Simulation summary

La3AsPSe (C2/c) by DFT-LDA (remark: doubtful: it includes the strain energy of another functional's geometry) → formation energy referenced to the Immm phases of La3As2Se and La3P2Se 1.241 meV atom⁻¹